WC in P-6m2, Rh migration by the vacancy mechanism, on C's site, paired with a vacancy of C / RPBE on r²SCAN geometries (remark: the same calculation in r2SCAN missed its lab check; an upper bound) / Ea for diffusion at constant cv: 2.46 eV